[HSEsol] Sr₂IrPtIn₄ in #38: density of states N(E) averaged over approximately EF ± 0.2 eV = 0.352 states/eV per atom
[PBEsol] HfCu₄Al in #216: calculated band gap = 0.00 eV
[DD-RSH-CAM] SrMgO₄ in #5: calculated minimum direct band gap = 7.884 eV
[rev-vdW-DF2] bismuth telluride chloride (BiTeCl) in #186: average volume per atom = 33.0 Å³/atom
[PBEsol] La₃AlO in #123 (remark: without LO-TO splitting): highest optical phonon frequency at Γ = 349 1/cm
[r2SCAN] Ta₂W₂CN₃ in #6: heat of formation = -0.76 eV per atom
[r2SCAN+SOC] BaPtZn₃ in #107: density of states N(E) averaged over approximately EF ± 0.2 eV = 0.486 states/eV per atom
[HSE06] TiGe2 in I4/mmm, on the lattice of MoGe2 (remark: without LO-TO splitting): highest optical phonon frequency at Γ = 248 1/cm
[PET-OMAD-S (machine-learned potential)] ZrWGe₂Si₂ in #99 (remark: without LO-TO splitting): highest optical phonon frequency at Γ = 348 1/cm
[PBEsol] Cu3Nb2O8 in P-1 (remark: not the ground state): heat of formation = -1.67 eV per atom
[TASK] LiCa₂PO in #123: hole effective mass mh* harmonically averaged over directions = 0.279 m_0
[r2SCAN] MgZnS2 in Pmn21 (remark: without LO-TO splitting): highest optical phonon frequency at Γ = 378 1/cm
[WC] MnRhPtAl in #216: calculated band gap = 0.00 eV
[PBEsol] α-quartz silicon dioxide in #154, +1% biaxial strain in the (0001) plane: elastic strain energy = 0.628 meV/atom, ⟨σ∥⟩ (tension positive) = 0.757 GPa
[BEEF-vdW] HfTi₂V₆Mn₃ in #71, -3.6% biaxial strain in the (001) plane: density of states N(E) averaged over approximately EF ± 0.4 eV = 1.037 states/eV per atom
[PET-OMat-S (machine-learned potential)] RbKSe in #216: G_VRH = 6.64 GPa, Hill-averaged Young's modulus = 17.26 GPa, single-crystal elastic constant C11 = 25.43 GPa, single-crystal elastic constant C12 = 8.84 GPa, single-crystal elastic constant C44 = 5.72 GPa, polycrystalline Poisson's ratio ν (Hill average) = 0.300
[r2SCAN] Mg2TaAlB8 in P6/mmm: heat of formation = -0.35 eV per atom
[r2SCAN] HfTa₂VC₂ in #6, on the lattice of TiTa2VC2: electron-phonon resistivity at 300 K = 15.8 μΩ-cm
[GAM] Ga₅Al₂P₃Sb₄ in #160, at 3 GPa: average volume per atom = 25.2 Å³/atom
[TM] YTiS in P4/nmm: density of states N(E) averaged over approximately EF ± 0.2 eV = 0.631 states/eV per atom, degree of spin polarisation around EF = -53.24 %, highest spin magnetic moment among all atomic sites = 0.503 μ_B
[SevenNet-0 (machine-learned potential)] Cu₂ZnHfS₄ in #121: G_VRH = 18.14 GPa, Hill-averaged Young's modulus = 50.01 GPa, single-crystal elastic constant C11 = 84.03 GPa, single-crystal elastic constant C12 = 66.03 GPa, single-crystal elastic constant C13 = 59.31 GPa, single-crystal elastic constant C33 = 82.12 GPa
[PBEsol+D3(BJ)] CaZnO₂ in #62: average volume per atom = 11.4 Å³/atom
[SCAN] Ca3Hf2ZrO9 in Cmmm (remark: doubtful: it includes the strain energy of another functional's geometry): heat of formation = -3.57 eV per atom
[PBEsol] SrHfF₆ in #225 (remark: doubtful): hole effective mass mh* harmonically averaged over directions = 5.922 m_0
[PBEsol] Mg₃ZnSn₂O₈ in #166 (remark: without LO-TO splitting): highest optical phonon frequency at Γ = 695 1/cm
[r2SCAN+rVV10] MnIr₂ in #65, +3.6% uniaxial strain along [010]: density of states N(E) averaged over approximately EF ± 0.2 eV = 0.919 states/eV per atom, degree of spin polarisation around EF = 54.12 %, highest spin magnetic moment among all atomic sites = 3.482 μ_B, elastic strain energy = 16.62 meV/atom, σ (uniaxial, tension positive) = 10.63 GPa
[PET-OMAD-S+D3(BJ) (machine-learned potential)] Ca2BeSbBi in Cmc21: G_VRH = 30.14 GPa, Hill-averaged Young's modulus = 74.34 GPa, polycrystalline Poisson's ratio ν (Hill average) = 0.233, polycrystalline longitudinal elastic wave velocity vl = 3.929 km s⁻¹, polycrystalline transverse sound velocity = 2.318 km s⁻¹, elastic Debye temperature θD = 262.0 K
[r2SCAN] Al₂Ga₂GeO₈ in #12: average volume per atom = 10.5 Å³/atom
[PET-OMAD-S (machine-learned potential)] PbGe₂Si₅ in #121: single-crystal elastic constant C44 = 49.29 GPa, polycrystalline Poisson's ratio ν (Hill average) = 0.272, polycrystalline longitudinal elastic wave velocity vl = 5.173 km s⁻¹, polycrystalline transverse sound velocity = 2.894 km s⁻¹, elastic Debye temperature θD = 339.2 K
[HSE06] Ti₆Si₂C in #123: lowest zone-center optical phonon frequency (negative if imaginary) = 140.8 1/cm
[LDA] CaCdBr₂ in #166: average volume per atom = 35.2 Å³/atom
[r2SCAN] C₄Nb₇Mo in #156: average volume per atom = 13.9 Å³/atom